InGa4N4Sb [No. 8]; optPBE-vdW (remark: doubtful); density of electronic states g(E) within roughly 0.4 eV on either side of the Fermi level 0.127 states/eV per atom
Pd2Au5Ag2, slab model of the (001) surface, ~8 Å thick, indexed on the ordered crystal's axes, outermost Au replaced by Zn; optPBE-vdW; density of electronic states g(E) within roughly 0.2 eV on either side of the Fermi level 0.344 states/eV per atom
Sc2Ga3AlN6 [C2/m], (100) surface, 4.5 Å film; r2SCAN+SOC; conduction band minimum below the vacuum level 2.8 eV
monoclinic AlNbO4 [C2/m], As substituting for Al, 1 in 6; DFT-HSE06; theoretical largest gap near EF 3.200 eV; theoretical E_gap (HOMO-LUMO) 3.200 eV
LaZnAl [P4/nmm], Y substituting for La, 12.5% Y; DFT (LDA); density of electronic states g(E) within roughly 0.4 eV on either side of the Fermi level 0.815 states/eV per atom
Ga4AlAsSb4 [Cm]; r2SCAN+D3(BJ)-ATM+SOC (remark: doubtful: it includes the strain energy of another functional's geometry); formation enthalpy -0.3 eV atom⁻¹
CoI2O6 [No. 4]; MS0; largest atomic spin magnetic moment 2.703 μ_B
BaGd2CoO5 [No. 71], Mn_Co defect, 1 in every 4 substituted; DFT-PBEsol; substitution energy -1.2 eV